DFT results

[r²SCAN] Y2MnCo3 [No. 194]: nearest neighbours (Co–Co) = 2.56 Å, nearest neighbours (Mn–Co) = 2.62 Å, nearest neighbours (Y–Co) = 3.02 Å
[r²SCAN+rVV10] C17H17BrN2 [No. 2]: nearest neighbours (C–H) = 1.08 Å, nearest neighbours (C–C) = 1.38 Å, nearest neighbours (C–N) = 1.42 Å, nearest neighbours (C–Br) = 1.91 Å
[r²SCAN] La13Gd3O24 [P1]: nearest neighbours (Gd–O) = 2.30 Å, nearest neighbours (La–O) = 2.38 Å
[r²SCAN] Mn2WAl [No. 225]: nearest neighbours (Mn–Al) = 2.65 Å, nearest neighbours (Mn–W) = 2.65 Å
[r²SCAN] ordered Fe3Ga0.5Al0.5 [No. 65]: nearest neighbours (Fe–Al) = 2.57 Å, nearest neighbours (Fe–Fe) = 2.57 Å, nearest neighbours (Fe–Ga) = 2.57 Å
[r²SCAN] MoRu6Al5 [Cmmm]: nearest neighbours (Ru–Al) = 2.58 Å, nearest neighbours (Mo–Ru) = 2.60 Å
[r²SCAN] Li2AcInO4 [No. 121]: nearest neighbours (Li–O) = 2.04 Å, nearest neighbours (In–O) = 2.07 Å, nearest neighbours (Ac–O) = 2.50 Å
[r²SCAN] CaLaY2Co [No. 123]: nearest neighbours (La–Co) = 2.65 Å, nearest neighbours (Y–Co) = 2.74 Å, nearest neighbours (Ca–Y) = 3.81 Å
[r²SCAN] LaPuO5 [C2/c]: nearest neighbours (Pu–O) = 1.86 Å, nearest neighbours (La–O) = 2.42 Å
[r²SCAN+rVV10] Cs2TlBaBr5 [Cmc21]: nearest neighbours (Tl–Br) = 3.09 Å, nearest neighbours (Ba–Br) = 3.12 Å, nearest neighbours (Cs–Br) = 3.53 Å
[r²SCAN+rVV10] C4H2CdN2O2 [No. 15]: nearest neighbours (C–H) = 1.08 Å, nearest neighbours (C–O) = 1.29 Å, nearest neighbours (C–N) = 1.33 Å, nearest neighbours (Cd–N) = 2.26 Å
[r²SCAN+rVV10] RaCrS2 [No. 129]: nearest neighbours (Cr–S) = 2.43 Å, nearest neighbours (Ra–S) = 3.20 Å